First-principles data

RuCo3Ni3 [I4mm] / DFT-r2SCAN / DOS near EF (about ±0.4 eV) 0.995 states/eV per atom / spin polarisation near the Fermi level -45.39 % / largest on-site spin moment 1.988 Bohr magnetons
Mg2RhGa [P63/mmc], Ga_Rh^×, 32-atom supercell / rev-vdW-DF2 / DOS near EF (about ±0.4 eV) 0.414 states/eV per atom
Rh4CuNiAl6 [C2/m] / r2SCAN+rVV10 (remark: doubtful: the cells may differ in a second way, such as a distortion that only some of them made, so their differences needn't come from the stated change) / DOS near EF (about ±0.4 eV) 0.369 states/eV per atom
LaAu2Ge2 [P4/nmm], neutral Ge vacancy (5-fold site), 30-atom cell / DFT-HSE06 / DOS near EF (about ±0.4 eV) 0.334 states/eV per atom
MgMn2Pd5 [C2/m], Cd_Pd (next to 2 Mg, 4 Mn and 6 Pd), 1 out of 20 / r2SCAN+rVV10 / DOS near EF (about ±0.4 eV) 0.353 states/eV per atom / spin polarisation near the Fermi level 1.15 % / net magnetic moment of the simulation cell (spin only) 0.177 Bohr magnetons / largest on-site spin moment 4.207 Bohr magnetons
Ta5Ru6Pt [C2/m] / DFT-HSE06 / DOS near EF (about ±0.4 eV) 0.351 states/eV per atom
NiAs-type AlP [P63/mmc], Hg substituting for Al, 1 in 18 / PBEsol+D3 / DOS near EF (about ±0.4 eV) 0.238 states/eV per atom
Nb4NiAs [P4/mcc] / r2SCAN+rVV10 / DOS near EF (about ±0.4 eV) 0.805 states/eV per atom
W2Rh9Ga [P4/mmm], Zr_W, 1 out of 8 / r2SCAN+SOC / DOS near EF (about ±0.4 eV) 0.672 states/eV per atom
La2Ir4Sn3Ge [P-4m2], neutral Sn vacancy (4-fold site), 30-atom cell / DFT-PBEsol / DOS near EF (about ±0.4 eV) 0.553 states/eV per atom
BaAu12 [C2/m] / DFT-r2SCAN / DOS near EF (about ±0.4 eV) 0.233 states/eV per atom
NiAs-type cobalt monoantimonide(11-20) [P63/mmc], 5.7 Å slab / DFT-r2SCAN (remark: doubtful) / DOS near EF (about ±0.4 eV) 0.783 states/eV per atom / spin polarisation near the Fermi level -19.35 % / largest on-site spin moment 1.485 Bohr magnetons
SrAu8Ag3 [Cm], Li_Ag (next to 4 Ag and 12 Au), 16.7% Li doping / EV93 / DOS near EF (about ±0.4 eV) 0.279 states/eV per atom
Y3Au2Al7 [R-3m], Li_Au, 16.7% Li doping / SCAN / DOS near EF (about ±0.4 eV) 0.347 states/eV per atom
Pt6Cu8SnPb [P-1] / vdW-DF-cx / DOS near EF (about ±0.4 eV) 0.344 states/eV per atom
Ti8Pd2CoCu [C2/m] / DFT-PBEsol (remark: doubtful: it relaxed to a cell whose proportions differ from the given one's by over 8%) / DOS near EF (about ±0.4 eV) 0.822 states/eV per atom / formation energy referenced to the Cmmm phases of Ti4PdCu and Ti4PdCo 5.937 meV/atom
HfFePtAl [F-43m], V_Hf^×, 32-atom supercell / v2-sregTM / DOS near EF (about ±0.4 eV) 0.412 states/eV per atom / spin polarisation near the Fermi level 30.32 % / net magnetic moment of the simulation cell (spin only) 12.14 Bohr magnetons / largest on-site spin moment 2.361 Bohr magnetons
Sc2ZrNiCu2Al3 [Amm2] / DFT (LDA) / DOS near EF (about ±0.4 eV) 0.692 states/eV per atom
Mg7CuPb4 [Imm2], middle pair / DFT-HSE06 / DOS near EF (about ±0.4 eV) 0.181 states/eV per atom
WZrSe3Te [P-3m1] / SCAN / DOS near EF (about ±0.4 eV) 0.237 states/eV per atom
Mg2Rh5GaB2 [P4/mbm] / MS0 / DOS near EF (about ±0.4 eV) 0.253 states/eV per atom
Ti3PtSi4 [Pm], Ta_Ti (site 3 of 3), 1 out of 12 / DFT-r2SCAN / DOS near EF (about ±0.4 eV) 0.552 states/eV per atom
ScGe [C2/c], As substituting for Ge, 1 in 14 / DFT-HSE06 / DOS near EF (about ±0.4 eV) 0.377 states/eV per atom
Y6Si2SbTe3 [P-1], Sb_Si^×, 36-atom supercell / DFT (LDA) / DOS near EF (about ±0.4 eV) 0.285 states/eV per atom